First-principles data

## interstitial hydrogen in amorphous indium lanthanum oxide (In:La = 5:1)
DFT-r2SCAN results
remark: a learned potential made the glass; not checked against measurements; some of its traps are shallow in r2SCAN, and may ionise in a larger cell
standard deviation over sites of the energy as a hydroxyl beside two trapped electrons less that as a hydride (charge -1): 0.29 eV